| Crystal | Space group | System | Functional | Remark | Result |
|---|---|---|---|---|---|
| SiC | F-43m | B on C's site at the Si core of the 90° Shockley partial, Burgers vector 1/6⟨112⟩, line along ⟨110⟩, glide plane (111), core structure: glide set, with the double-period reconstruction, one defect per 12.3 Å of line | r²SCAN | this method missed its lab check in Si | binding energy to the dislocation (positive = attractive) at a Fermi level 0.52 eV above the VBM 2.22 eV; binding energy to the dislocation (positive = attractive) at a Fermi level 1.72 eV above the VBM 1.02 eV |
| cubic GaSb | F-43m, no. 216 | Te substituting for Sb at the Ga core of a 90° Shockley partial, Burgers vector 1/6⟨112⟩, line along ⟨110⟩, glide plane (111), core structure: glide set, with the double-period reconstruction, one defect per 17.3 Å of line | HSE06 on r2SCAN geometries | the same calculation in r2SCAN missed its lab check in Si; includes the potential of a charged line, which depends on the cell; an electronic state is unsure | E_b to the dislocation (q = +1, E_b > 0 attractive) 0.47 eV |
| cubic AsGa | F-43m, no. 216 | Ti substituting for Ga at the As core of a 30° Shockley partial, Burgers vector 1/6⟨112⟩, line along ⟨110⟩, glide plane (111), core structure: glide set, with its core atoms paired along the line, one defect per 16.0 Å of line | HSE06 on r2SCAN geometries | the same calculation in r2SCAN missed its lab check in Si; includes the potential of a charged line, which depends on the cell | binding energy to the dislocation (positive = attractive) for a mid-gap Fermi level, charge state -2 at the core and 0 in the bulk 0.45 eV; E_b to the dislocation (q = -1, E_b > 0 attractive) 0.94 eV |
| AlN | P63mc | Cd on Al's site at the threading edge (a-type) dislocation, Burgers vector 1/3⟨11-20⟩, line along [0001], glide plane (1-100), core structure: 4 ring, one defect per 10.0 Å of line | HSE06 on r2SCAN geometries | the same calculation in r2SCAN missed its lab check in Si; the clean core has a lower form, which was corrected for | E_b to the dislocation (q = -1, E_b > 0 attractive) 2.21 eV; E_b to the dislocation (q = 0, E_b > 0 attractive) 2.66 eV |
| Si | Fd-3m | Ti on Si's site at the perfect screw dislocation, Burgers vector 1/2⟨110⟩, line along ⟨110⟩, core structure: glide set, reconstructed with a double period, one defect per 15.4 Å of line | r²SCAN | this method missed its lab check | E_b to the dislocation (q = 0, E_b > 0 attractive) 1.32 eV; E_b to the dislocation (q = -1, E_b > 0 attractive) 1.54 eV |
| W | Im-3m | interstitial W at the ⟨100⟩ edge dislocation, Burgers vector ⟨100⟩, line along ⟨011⟩, glide plane (011), one defect per 8.9 Å of line | r2SCAN on PBEsol geometries | this method missed its lab check; may not be converged with the cell's size | defect–dislocation binding energy, positive for attraction 11.52 eV |
| cubic Nb | Im-3m, no. 229 | C_i at the pure edge dislocation, b = (1/2)⟨111⟩,, b = 1/2⟨111⟩, line direction ⟨112⟩, slip plane (110), defect spacing of 8.0 Å along the line | RPBE on PBEsol geometries | the same calculation in r2SCAN missed its lab check in other metals | defect–dislocation binding energy, positive for attraction 0.37 eV |
| hexagonal GaN | P6_3mc, no. 186 | H interstitial at a threading edge dislocation, Burgers vector 1/3⟨11-20⟩, line along [0001], glide plane (1-100), core structure: 8 ring, one defect per 10.4 Å of line | r²SCAN | this method missed its lab check in Si; the clean core has a lower form, which was corrected for; the core shifts or is rebuilt, so it depends on the defects' spacing | E_b to the dislocation (q = +1, E_b > 0 attractive) 2.57 eV; E_b to the dislocation (q = -1, E_b > 0 attractive) 3.95 eV |
| InP | F-43m | Se on P's site at the P core of the 30° Shockley partial, Burgers vector 1/6⟨112⟩, line along ⟨110⟩, glide plane (111), core structure: glide set, with its core atoms paired along the line, one defect per 16.7 Å of line | r²SCAN | this method missed its lab check in Si; includes the potential of a charged line, which depends on the cell | binding energy to the dislocation (positive = attractive) at a Fermi level 0.49 eV above the VBM 0.03 eV; binding energy to the dislocation (positive = attractive) at a Fermi level 0.99 eV above the VBM 1.03 eV |
| Ge | Fd-3m | interstitial Fe at the 90° Shockley partial, Burgers vector 1/6⟨112⟩, line along ⟨110⟩, glide plane (111), core structure: glide set, with the double-period reconstruction, one defect per 16.1 Å of line | HSE06 on r2SCAN geometries | the same calculation in r2SCAN missed its lab check in Si; an electronic state is unsure | binding energy to the dislocation (positive = attractive) at a Fermi level 0.04 eV above the VBM 0.25 eV; binding energy to the dislocation (positive = attractive) at a Fermi level 0.61 eV above the VBM 0.43 eV |
| cubic GaP | F-43m, no. 216 | interstitial Li at the core of the 30° Shockley partial dislocation with P core atoms, Burgers vector 1/6⟨112⟩, line along ⟨110⟩, glide plane (111), core structure: glide set, with its core atoms paired along the line, one defect per 15.4 Å of line | r²SCAN | this method missed its lab check in Si; includes the potential of a charged line, which depends on the cell | binding energy to the dislocation (positive = attractive) for a mid-gap Fermi level, charge state -1 at the core and +1 in the bulk 0.98 eV; E_b to the dislocation (q = +1, E_b > 0 attractive) -0.04 eV |
| hexagonal OZn | P6_3mc, no. 186 | O-site N at a full basal ⟨a⟩ screw dislocation, Burgers vector 1/3⟨11-20⟩, line along ⟨11-20⟩, core structure: shuffle set, in the middle of a six-membered ring, one defect per 12.9 Å of line | dielectric-dependent r2SCAN hybrid on r2SCAN geometries | the same calculation in r2SCAN missed its lab check in Si | E_b to the dislocation (q = 0, E_b > 0 attractive) 0.65 eV |
| cubic Ta | Im-3m, no. 229 | Ta vacancy at the 1/2⟨111⟩ edge dislocation line, b = 1/2⟨111⟩, line direction ⟨112⟩, slip plane (110), defect spacing of 8.0 Å along the line | r2SCAN on PBEsol geometries | this method missed its lab check | defect–dislocation binding energy, positive for attraction 1.96 eV |
| cubic AlAs | F-43m, no. 216 | S substituting for As at the Al core of a 90° Shockley partial, Burgers vector 1/6⟨112⟩, line along ⟨110⟩, glide plane (111), core structure: glide set, with the double-period reconstruction, one defect per 16.1 Å of line | HSE06 on r2SCAN geometries | the same calculation in r2SCAN missed its lab check in Si; includes the potential of a charged line, which depends on the cell | binding energy to the dislocation (positive = attractive) at a Fermi level 0.94 eV above the VBM 0.69 eV; binding energy to the dislocation (positive = attractive) at a Fermi level 1.68 eV above the VBM 0.69 eV |
| cubic Mo | Im-3m, no. 229 | He_i at the ⟨100⟩ edge dislocation, dislocation with b = ⟨100⟩ lying along ⟨011⟩ in the (011) slip plane, defect–image distance 8.9 Å along the line | RPBE on PBEsol geometries | the same calculation in r2SCAN missed its lab check in other metals | defect–dislocation binding energy, positive for attraction 3.05 eV |
| cubic C | Fd-3m, no. 227 | C-site Co impurity at the 30-degree Shockley partial dislocation, Burgers vector 1/6⟨112⟩, line along ⟨110⟩, glide plane (111), core structure: glide set, with its core atoms paired along the line, one defect per 10.1 Å of line | HSE06 on r2SCAN geometries | the same calculation in r2SCAN missed its lab check in Si | binding energy to the dislocation (positive = attractive) for a mid-gap Fermi level, charge state -1 at the core and 0 in the bulk 2.68 eV; E_b to the dislocation (q = +1, E_b > 0 attractive) 1.51 eV; E_b to the dislocation (q = 0, E_b > 0 attractive) 2.53 eV; E_b to the dislocation (q = -1, E_b > 0 attractive) 3.30 eV; E_b to the dislocation (q = -2, E_b > 0 attractive) 3.08 eV |
| cubic AlP | F-43m, no. 216 | substitutional Cd on the Al site at the Al-core 30° Shockley partial, Burgers vector 1/6⟨112⟩, line along ⟨110⟩, glide plane (111), core structure: glide set, with its core atoms paired along the line, one defect per 15.5 Å of line | r²SCAN | this method missed its lab check in Si; includes the potential of a charged line, which depends on the cell | binding energy to the dislocation, positive if they attract, Fermi level 55% of the way up the gap, charge +1 at the core and -1 in the bulk 1.11 eV; E_b to the dislocation (q = +1, E_b > 0 attractive) 3.03 eV; E_b to the dislocation (q = -1, E_b > 0 attractive) 0.16 eV |